Within HSE06-D3(BJ)//r2SCAN+rVV10 with a ωB97M-V cluster correction, the etch step (*O)3SiF + H2O(g) → (*O)2SiF(OH) + *OH (H2O breaking the Si-O back bond) on amorphous SiO2 surface bearing 1.4 free OH groups per square nanometer (Si center, neighbors before reaction F (1.58 Å), O (1.62 Å), O (1.64 Å) and O (1.66 Å), scission of the 1.66 Å bond, 1.45 nm² cell) (remark: r2SCAN+rVV10 missed its lab check on barriers; a higher saddle may lie on the way; one patch of a glass that a learned potential made; one site of one small amorphous model; the surface is metastable, as it has a lower form) is found to have an activation barrier (from the adsorbed state) of 0.77 eV, a transition-state energy (relative to the separated reactants) of 0.08 eV and a reverse barrier of 1.75 eV.

Within r2SCAN+rVV10, the etch step (*Si)2(*SiH)SiH + H(g) → (*Si)2SiH2 + *SiH• (H• breaking the Si-Si dimer bond; biaxially strained by -2%) on silicon (100) surface in the 2×1 reconstruction with one hydrogen atom at each end of every dimer (simulation box with 1.14 nm² in-plane area) (remark: this method missed its lab check on barriers; for an etchant aimed at that atom, though a free one may go elsewhere; no saddle was found; semilocal DFT tends to lower or remove radicals' barriers) is found to have an activation barrier (from the start of the path) of 0.00 eV.

The reaction GeH3* → GeH2* + H* (decomposition of an adsorbed fragment; the group's H moves to a surface Si atom that is three or more bonds from its site, and its Ge atom bonds to a surface Ge atom that is two bonds from its site) at the two atoms of one dimer (Si-GeH3 and Si-H) on otherwise clean Si(001)-2×1 with one Ge atom substituted at the nearest equivalent top-layer site that is not bonded to the site (slab model with a 2.36 nm² lateral cell) was studied in HSE06-D3(BJ)//r2SCAN+rVV10 (remark: r2SCAN+rVV10 missed its lab check on barriers; a bare dimer is flat rather than buckled in some state; a lower path may exist; a spin crossing wasn't calculated; a structure isn't fully relaxed), where its activation barrier equals 0.79 eV and its reverse barrier equals 1.24 eV.

Within ωB97M-V//r2SCAN+rVV10 with a CCSD(T) cluster correction, the reaction GaCl3(g) + H* → GaCl2* + HCl(g) (exchange with a surface group; the two bonds swap partners) at a surface Ge atom on hydrogen-covered germanium (001) 2×1 surface (slab model with a 2.56 nm² lateral cell) (remark: not checked against measurements; a lower path may exist) is found to have an activation barrier (from the adsorbed state) of 1.39 eV, a transition-state energy (relative to the separated reactants) of 0.58 eV, a reverse barrier (from the adsorbed products) of 0.97 eV and an overall barrier (largest rise from any state to a later one, desorption included) of 1.39 eV.

Within optB88-vdW//r2SCAN+rVV10, the reaction O-H* + MoCp2H2 → O-MoH2(C5H5)* + CpH (MoCp2H2 = bis(cyclopentadienyl)dihydridomolybdenum) on TiN(111) terminated by a full O overlayer where the next N plane would sit, with one H per three O (0.93 nm² of surface per supercell) (remark: r2SCAN+rVV10 missed its lab check on barriers; a higher saddle may lie on the way; a lower path may exist) is found to have an activation barrier (from the adsorbed state) of 2.37 eV and a transition-state energy (relative to the separated reactants) of 1.19 eV.

Within RPBE//r2SCAN+rVV10, the reaction AlCl3(g) + H* → AlCl2* + HCl(g) (exchange with a surface group; the molecule's Cl atom bonds to the surface group's H atom, and the rest of the molecule stays on the surface) at a surface Ga atom on H-covered (0001) surface of GaN (H adatoms at 0.75 per surface atom, 1.05 nm² cell) (remark: not checked against measurements) is found to have an activation barrier (from an intermediate) of 1.23 eV, a transition-state energy (relative to the separated reactants) of 0.62 eV, a reverse barrier (from an intermediate) of 0.70 eV and an overall barrier (largest rise from any state to a later one, desorption included) of 1.23 eV.

The reaction Si-N + H2S → Si-SH + H-N of one molecule with one Si-N bond in amorphous hydrogenated silicon carbonitride (a-SiCN:H) containing 39 at.% hydrogen (Si36N22C28H54 model) (mean of representative bonds, n = 3) was studied in r2SCAN+rVV10 (remark: barely checked against measurements; the glass is a bond-switching model; probably about 0.2 eV too low, to judge by coupled cluster on molecules; many such bonds gave no path; at some sites the attacked bond doesn't fully break), where its activation barrier (from the molecule's lowest state beside the bond) equals 1.73 eV.

The reaction CH3* + H* → CH2* + H2(g) (elimination from an adsorbed fragment; the group's H leaves with the other site's H, and its C atom bonds to that site) at an atom of a step's edge and a top atom bonded to it (Si-CH3 and C-H) on otherwise H-covered 4H-SiC(000-1) with bilayer steps (2.62 nm² cell) was studied in r2SCAN+rVV10 (remark: not checked against measurements), where its activation barrier equals 4.43 eV and its reverse barrier (from the adsorbed products) equals 1.20 eV.

Within optB88-vdW//r2SCAN+rVV10, the reaction Hf(NEtMe)4 → Hf(NEtMe)3* + NEtMe* (Hf(NEtMe)4 = tetrakis(ethylmethylamido)hafnium) on clean (111) surface of copper (1.48 nm² of surface per supercell) (remark: r2SCAN+rVV10 missed its lab check on barriers) is found to have an activation barrier (from the adsorbed state) of 0.44 eV and a transition-state energy (relative to the separated reactants) of -1.10 eV.

The reaction SiMe3(NMe2) → SiMe3* + NMe2* (dissociative adsorption) on (2×1) oxygen-covered W(110) surface at half-monolayer coverage in threefold sites (slab model with a 1.13 nm² lateral cell) was studied in RPBE//r2SCAN+rVV10 (remark: r2SCAN+rVV10 missed its lab check on barriers), where its activation barrier (from the adsorbed state) equals 1.19 eV, its transition-state energy (relative to the separated reactants) equals 1.96 eV, its reverse barrier equals 1.33 eV and its overall barrier (largest rise from any state to a later one) equals 1.96 eV.

Within r2SCAN+rVV10, the reaction O-H* + MoOCl4 → O-MoOCl3* + HCl at a full inhibitor layer of acetylacetone (enol) (bound by Hacac + OH* → C5H7O2* + H2O; 3.6 per nm²) on amorphous Al2O3 with 7.2×10¹⁴ OH/cm² (1.11 nm² of surface per supercell) (remark: not checked against measurements; from a constrained structure, not a true saddle; one patch of a glass that a learned potential made; the adsorbed precursor is ionized, so this holds only at about one per cell; the slab has a lower form) is found to have an activation barrier (from the adsorbed state) of 2.11 eV.

The reaction Si-O + HF → Si-F + H-O of one molecule with one Si-O bond in amorphous Al2SiO5 (mean over 2 typical bonds) was studied in PBE0-D3(BJ) on r2SCAN+rVV10 geometries (remark: barely checked against measurements; a learned potential made the glass; probably about 0.2 eV too low, to judge by coupled cluster on molecules; the search is unsure in glasses with a metal; the molecule may have easier ways to react; includes the molecule's move from another atom, where it may react more easily), where its activation barrier (from the molecule's lowest state beside the bond) equals 1.34 eV.

The etch step (*N)2(*NH)Si(OH) + HF(g) → (*N)2SiF(OH)···*NH2 (HF adding across the Si-N back bond (to *NH)) on β-Si3N4(0001) surface with 6.0 NH2 groups and 6.0 NH groups per nm² (simulation box with 1.50 nm² in-plane area) was studied in RPBE//r2SCAN+rVV10 (remark: r2SCAN+rVV10 missed its lab check on barriers; a higher saddle may lie on the way), where its activation barrier (from the adsorbed state) equals 1.64 eV, its transition-state energy (relative to the separated reactants) equals 1.20 eV and its reverse barrier equals 0.21 eV.

Within r2SCAN+rVV10, the etch step HBr(g) → Br (on 4 Ni) + H (on 4 Ni) (HBr breaking its H-Br bond) on bare nickel (100) facet (periodic surface cell, 0.96 nm² in area) (remark: not checked against measurements; no saddle was found) is found to have an activation barrier (from the start of the path) of 0.00 eV.

The reaction Si-CH3 + HCl → Si-Cl + CH4 of one molecule with one Si-CH3 bond in hydrogenated amorphous SiC with 42 atomic percent hydrogen (simulated as Si40C44H60) (for the bond that gave the lowest TS in the search) was studied in r2SCAN on r2SCAN+rVV10 geometries (remark: barely checked against measurements; the glass is a bond-switching model; probably about 0.2 eV too low, to judge by coupled cluster on molecules), where its activation barrier (from the molecule's lowest state beside the bond) equals 0.98 eV.

Within HSE06-D3(BJ)//r2SCAN+rVV10, the reaction BH3(g) → BH2* + H* (dissociative adsorption) at the two atoms of one dimer (bare Si and bare Si) on clean Si(001)-(2×1) with one Sn atom in the nearest equivalent top-layer site not bonded to the reaction site (slab model with a 2.36 nm² lateral cell) (remark: r2SCAN+rVV10 missed its lab check on barriers) is found to have an activation barrier (from the adsorbed state) of 0.10 eV, a transition-state energy (relative to the separated reactants) of -2.02 eV and a reverse barrier of 0.01 eV.

Within HSE06-D3(BJ)//r2SCAN+rVV10, the reaction O-H* + O-Zr(NEtMe)3* → (O)2Zr(NEtMe)2* + HNEtMe (later ligand exchange; following O-H* + Zr(NEtMe)4 → O-Zr(NEtMe)3* + HNEtMe; the grafted Zr is bonded to one O and one OH of the surface) on a-InGaZnO4 surface, OH coverage 6.9 nm⁻² (slab model with a 1.16 nm² lateral cell) (remark: r2SCAN+rVV10 missed its lab check on barriers; a higher saddle may lie on the way; may be largely strain; one patch of a glass that a learned potential made; the saddle covers only a later part of the step; the saddle may be that of another motion) is found to have an activation barrier (from the start of the path) of 0.13 eV.

The reaction O-H* + Ru(chd)(CO)3 → O-Ru(CO)3(chd·H)* (Ru(chd)(CO)3 = tricarbonyl(1,3-cyclohexadiene)ruthenium) on amorphous HfO2 with 6.7 OH per nm² (1.19 nm² cell) was studied in ωB97M-V//r2SCAN+rVV10 (remark: r2SCAN+rVV10 missed its lab check on barriers; a lower path may exist; one patch of a glass that a learned potential made), where its activation barrier (from the adsorbed state) equals 2.38 eV and its transition-state energy (relative to the separated reactants) equals 1.25 eV.

Within RPBE//r2SCAN+rVV10, the reaction Ge2H6(g) → GeH3* + GeH3* (dissociative adsorption) at the two atoms of one dimer (bare Si and bare Si) on otherwise H-terminated Si0.25Ge0.75(001)-(2×1) (slab model with a 2.51 nm² lateral cell) (remark: r2SCAN+rVV10 missed its lab check on barriers; a lower path may exist; one random arrangement of the alloy) is found to have an activation barrier (from the adsorbed state) of 0.48 eV, a transition-state energy (relative to the separated reactants) of 0.69 eV and an overall barrier (largest rise from any state to a later one) of 0.69 eV.

The reaction O-H* + Ru(acac)3 → O-Ru(acac)2* + Hacac (Ru(acac)3 = tris(acetylacetonato)ruthenium) on amorphous TiO2 with 4.1 OH per nm² (1.46 nm² cell) was studied in r2SCAN+rVV10 (remark: this method missed its lab check on barriers; a lower, reacted state exists; one patch of a glass that a learned potential made; the saddle covers only part of the step), where its activation barrier (from the adsorbed state) equals 1.18 eV.

The reaction IiPr → C9H15N2* + H* (by C-H scission; IiPr = 1,3-diisopropylimidazol-2-ylidene) on clean (110) surface of molybdenum (1.12 nm² of surface per supercell) was studied in optB88-vdW//r2SCAN+rVV10 (remark: r2SCAN+rVV10 missed its lab check on barriers), where its activation barrier (from the adsorbed state) equals 0.80 eV and its transition-state energy (relative to the separated reactants) equals -2.63 eV.